Computed values

Compound & Symmetry & Case & Theory & Remark & Result \\
\hline
As on S's site in free-standing monolayer 2H-MoS2 & - & - & hybrid DFT (HSE06) & such sites, shapes and spins missed their lab check & d(As–Mo) to the nearest neighbour at q = +1 2.59 Å; Q$_{B}$(As) at q = +1 -0.09 e; total spin magnetisation (q = 0) 1 μ_B; d(As–Mo) to the nearest neighbour at q = 0 2.54 Å; Q$_{B}$(As) at q = 0 -0.17 e; total spin magnetisation (q = -1) 0.0 μ_B \\
first intermediate in Ge–Si bond rupture by aqueous NH$_{2}$O⁻ attack on a Ge(SiH$_{3}$)(OH)$_{2}$–SiH$_{3}$ cluster representing SiGe & - & 3 further explicit waters, etchant at 1 mol/L, associative path; at this point: adduct & B3LYP-D4/C-PCM & - & Ge–Si(leaving group) distance 2.402 Å \\
Br$_{2}$ adsorption on OH- and H-covered Si(100)-2×1, one OH and one H per dimer, all OH on the same side of the row & - & coverage 0.85 per nm², reacted: split into 2 × Br (on Si), 1 Br-Br bond opened & ωB97M-V//r2SCAN+rVV10 & not checked against measurements; other products may be lower & reactive adsorption energy relative to the gas-phase molecule (negative = exothermic) -2.98 eV \\
aqueous Ge-Si oxidation by CH3CO3H (SiGe cluster model: Ge(SiH$_{3}$)F$_{2}$-SiH$_{3}$) & - & multistep oxidation in 1 M etchant with 3 extra explicit solvent waters & r2SCAN-D4/SMD//B3LYP-D4 & this method missed its lab check; the change with temperature is unreliable; ωB97M-V's barriers for Ge and SiGe are far above those from measured etch rates & base-10 logarithm of the per-bond Eyring rate in s⁻¹ at 80 °C and an etchant concentration of 1 mol L⁻¹ 2.4 \\
amorphous HfO$_{2}$ with 6.7 OH/nm² & - & reaction Hf(NEtMe)4 → HfC12H32N4(H)* (in which the surface's O-H bond parts, with what it took from the surface in brackets; Hf(NEtMe)4 = tetrakis(ethylmethylamido)hafnium) at a full inhibitor layer of aniline (bound by aniline + OH* → C6H6N* + H2O; 4.2 per nm²), less one molecule per cell,, simulation cell cross-section 1.19 nm² & HSE06-D3(BJ)//r2SCAN+rVV10 & not checked against measurements; one patch of a glass that a learned potential made & E$_{TS}$ relative to the separated reactants -0.72 eV; inhibitor-induced shift in transition-state energy (inhibited minus uninhibited surface, each at its best site) 1.03 eV; ΔE$_{r}$ for forming the adsorbed products from the non-interacting reactants -1.18 eV \\
Si0.5Ge0.5(100), with OH on each dimer's Si and H on its Ge, on alternate sides of the row, after replacing 3.3 OH per nm² by F & - & removal of one surface atom as SiF(g), 1.23 nm² cell & RPBE//r2SCAN+rVV10 & not checked against measurements; an upper bound; one random arrangement of the alloy & ΔE$_{rem}$ (minimum over sites found, any ligands supplied by the surface) 4.54 eV \\
gas-phase dissociation RhCp(NCMe) → RhCp + MeCN & - & NCMe: acetonitrile & B2GP-PLYP-D3(BJ)//ωB97X-D3(BJ) & not checked against measurements & D_0 1.20 eV \\
θ-Al2O3 & C2/m & Si on Al's site next to a vacancy of Al, in the lowest form on its migration path & DFT (r2SCAN) & a rival form or path lies close; not checked against measurements & Ω$_{rel}$ for q = -2 with E$_{F}$ at the valence-band maximum -2.7 Å^3; relaxation volume for q = -2, E$_{F}$ at the CBM -17.0 Å^3 \\